{"compound": "ZrGe3O8", "space_group": "Cmmm", "method": "DFT (LDA)", "θ_D from elastic constants [K]": 688.1}
{"compound": "TaMoSe4", "space_group": "Pmmn", "system": "+3% biaxial strain in the (010) plane", "method": "PBE+D3(BJ)", "lattice parameter along the a axis [Å]": 3.453, "unit-cell parameter b [Å]": 12.41, "unit-cell parameter c [Å]": 5.995, "density [g/cm³]": 7.664, "⟨d_NN⟩ [Å]": 2.570, "shortest Mo nearest-neighbour distance [Å]": 2.565}
{"compound": "CuFCl", "space_group": "F-43m", "method": "PBE+U", "magnetization M [Bohr magnetons per atom]": 0.33}
{"compound": "ordered GeSe0.4Te0.6", "space_group": "R-3m", "method": "TPSS", "calculated direct gap E_g,dir [eV]": 0.385}
{"compound": "AuCu5Sn6", "space_group": "C2/m", "system": "+3% biaxial strain in the (010) plane, other dimensions held", "method": "BLYP", "DOS within ~0.4 eV of E_F [states/eV per atom]": 0.405}
{"compound": "Ag3VIrO5", "space_group": "P1", "method": "PBE+U", "formation enthalpy [eV atom⁻¹]": -1.11}
{"compound": "Sn2Si2CGe3", "space_group": "R3m", "system": "-1% biaxial strain in the (0001) plane", "method": "DFT (PBE)", "DOS within ~0.2 eV of E_F [states/eV per atom]": 0.104}
{"compound": "MgHg2N2", "space_group": "P-3m1", "method": "PW91", "remark": "without LO-TO splitting", "highest-frequency Γ mode without LO–TO splitting [cm⁻¹]": 386}
{"compound": "ordered GeS0.5Se0.5", "space_group": "R-3m", "system": "at 0.5 GPa", "method": "PET-OMat-S (machine-learned potential)", "remark": "without LO-TO splitting", "highest-frequency Γ mode without LO–TO splitting [cm⁻¹]": 180}
{"compound": "HfZrO4", "space_group": "Pc", "system": "-2.4% biaxial strain in the (001) plane", "method": "PET-OMAD-S (machine-learned potential)", "strain-induced change in total energy [meV per atom]": 14.85, "average in-plane normal stress (+ tensile, − compressive) [GPa]": -8.883}
{"compound": "MoNbS4", "space_group": "P-6m2", "system": "+2.4% biaxial strain in the (0001) plane", "method": "PBE+D3(BJ)", "DOS within ~0.2 eV of E_F [states/eV per atom]": 0.462, "strain-induced change in total energy [meV per atom]": 16.09, "average in-plane normal stress (+ tensile, − compressive) [GPa]": 5.729}
{"compound": "SnSi3CGe3", "space_group": "Pmm2", "system": "-1.2% biaxial strain in the (001) plane", "method": "DFT (r2SCAN)", "maximum first-shell bond length around tin [Å]": 2.566, "strain component in the direction normal to (001) [%]": 0.864}
{"compound": "Ba3ZrTi2O9", "space_group": "P4mm", "system": "+1.5% biaxial strain in the (001) plane", "method": "DFT (PBEsol)", "strain-induced change in total energy [meV per atom]": 5.029, "average in-plane normal stress (+ tensile, − compressive) [GPa]": 4.460}
{"compound": "CaSeO4 (calcium selenate)", "space_group": "Cmcm", "system": "on the lattice of CaSO4", "method": "HSE06@PBE", "calculated direct gap E_g,dir [eV]": 6.611}
{"compound": "La3Hg", "space_group": "P6_3/mmc", "method": "DFT (PBE)", "DOS within ~0.2 eV of E_F [states/eV per atom]": 1.255}
{"compound": "Sr2LaNbO6", "space_group": "P4/mmm", "method": "DFT (PBE)", "density [g/cm³]": 5.090, "⟨d_NN⟩ [Å]": 2.268, "lattice parameter along the a axis [Å]": 4.349, "unit-cell parameter c [Å]": 8.678, "mean distance between the lanthanum site and the 6 closest atoms [Å]": 2.262}
{"compound": "ordered In0.25Ga0.25Al0.5N", "space_group": "Pm", "method": "DFT (r2SCAN)", "atomic volume [Å³ per atom]": 11.9}
{"compound": "ordered ZnS0.5Se0.5", "space_group": "P-4m2", "system": "+1.5% biaxial strain in the (001) plane", "method": "CHGNet 0.3.0+D3(BJ) (machine-learned potential)", "remark": "without LO-TO splitting", "highest-frequency Γ mode without LO–TO splitting [cm⁻¹]": 237}
{"compound": "Pb3ZrTi2O9", "space_group": "Pm", "method": "DFT (PBEsol)", "atomic volume [Å³ per atom]": 13.2}
{"compound": "Li2BiNbO6", "space_group": "R3", "method": "hybrid DFT (HSE06)", "calculated bandgap [eV]": 2.62}
{"compound": "Sc2GeSiO7", "space_group": "Cm", "method": "revTPSS", "calculated bandgap [eV]": 4.76}
{"compound": "TiCoRu3Si10", "space_group": "R3m", "system": "on the lattice of TiCoNi3Si10", "method": "AM05", "DOS within ~0.4 eV of E_F [states/eV per atom]": 0.451}
{"compound": "trigonal Te", "space_group": "P3121", "method": "hybrid DFT (HSE06)", "calculated direct gap E_g,dir [eV]": 0.632, "experimental value": "band gap 0.33 eV (0 K)"}
{"compound": "ordered Sn0.25Ge0.75Se", "space_group": "P-1", "method": "rev-vdW-DF2", "atomic volume [Å³ per atom]": 24.5}